{"formula": "stepped Pt(100) surface with a single Sb adatom at a close-packed step", "xc": "transition-state theory on r2SCAN+rVV10", "remark": "this method missed its lab check on barriers; the program warned about an electronic state; the prefactor is assumed, and may be tenfold off", "rate per path of descending the step by exchange (25 °C) [s⁻¹]": 1.4e-11, "rate per path of descending the step by exchange (100 °C) [s⁻¹]": 6.5e-07, "rate per path of descending the step by exchange (250 °C) [s⁻¹]": 0.14, "rate per path of descending the step by exchange (400 °C) [s⁻¹]": 130}
{"formula": "clean AlAs(110) surface", "case": "reaction H2Se(g) → SeH* + H* (dissociative adsorption; SeH goes to the Al atom and H to the As atom) at two bonded surface atoms (bare Al and bare As), calculated in a cell of 1.36 square nanometers", "xc": "r2SCAN+rVV10", "remark": "its k-points omit Γ, so the gap may be too wide", "highest occupied level of the slab (before the step, relative to vacuum) [eV]": -5.81, "lowest unoccupied level of the slab (before the step, relative to vacuum) [eV]": -3.96}
{"formula": "interface-adjacent O vacancy for o-Hf0.5Zr0.5O2(100) on a-Al2O3", "case": "5.1 Å into the amorphous Al2O3 from interface 1, at a site bonded to 3 Al, Fermi level at the VBM of orthorhombic Hf0.5Zr0.5O2, against O2 molecules", "xc": "hybrid DFT (HSE06)", "remark": "one site in one model; a nearby site is lower; a lower state of another sort isn't counted; a lower structure may be missing; not checked against measurements", "formation energy (charge +2) [eV]": -2.26}
{"formula": "S-on-O substitution near the interface between an amorphous SiO2 overlayer and a MoS2 monolayer", "case": "7.0 Å into the amorphous SiO2 from interface 2, at a site bonded to 2 Si, Fermi level at the VBM of monolayer MoS2, against orthorhombic S8 and O2 molecules", "xc": "HSE06+D3(BJ)", "remark": "one site in one model; not checked against measurements", "formation energy (charge 0) [eV]": 3.30}